{"formula": "monoclinic Cd₃Cl₂O₆Se₂", "sg": "C2/m, no. 12", "xc": "r²SCAN", "volume [Å^3/atom]": 17.4}
{"formula": "monoclinic CoNaNbS₃", "sg": "P2₁/m, no. 11", "xc": "r²SCAN", "volume [Å^3/atom]": 18.4}
{"formula": "CsCePdTe3", "sg": "Cmcm", "xc": "r2SCAN+rVV10", "volume [Å^3/atom]": 34.6}
{"formula": "tetragonal AuNb₂Pd", "sg": "P4/mmm, no. 123", "xc": "r²SCAN", "volume [Å^3/atom]": 16.7}
{"formula": "orthorhombic Mo₃Sc", "sg": "Immm, no. 71", "xc": "r²SCAN", "volume [Å^3/atom]": 16.6}
{"formula": "triclinic C₁₂H₂₀CuN₁₂Na₂O₁₈", "sg": "P-1, no. 2", "xc": "r2SCAN+rVV10", "volume [Å^3/atom]": 9.1}
{"formula": "hexagonal Laves phase Fe₂Hf", "xc": "r²SCAN", "volume [Å^3/atom]": 14.5}
{"formula": "cubic BaCl₃Li", "sg": "Pm-3m, no. 221", "xc": "r²SCAN", "volume [Å^3/atom]": 23.0}
{"formula": "monoclinic Al₉Cu₁₁", "sg": "P2/m, no. 10", "xc": "r²SCAN", "volume [Å^3/atom]": 13.5}
{"formula": "tetragonal C₄Ta₄Y", "sg": "I4/m, no. 87", "xc": "r²SCAN", "volume [Å^3/atom]": 13.2}
{"formula": "tetragonal In₃Y₁₂Zr", "sg": "P4/mmm, no. 123", "xc": "r²SCAN", "volume [Å^3/atom]": 29.4}
{"formula": "tetragonal F₁₁Os₂Sr", "sg": "I4/mcm, no. 140", "xc": "r²SCAN", "volume [Å^3/atom]": 15.6}
{"formula": "orthorhombic CuLi₂S₄Si", "sg": "Pmn2₁, no. 31", "xc": "r²SCAN", "volume [Å^3/atom]": 19.1}
{"formula": "hexagonal H₂LaPtSn", "sg": "P6₃/mmc, no. 194", "xc": "r²SCAN", "volume [Å^3/atom]": 16.1}
{"formula": "monoclinic OTeTl₄", "sg": "P2₁/m, no. 11", "xc": "r2SCAN+rVV10", "volume [Å^3/atom]": 30.2}
{"formula": "Ba3Cu2Al7", "sg": "R-3m", "xc": "r²SCAN", "volume [Å^3/atom]": 22.5}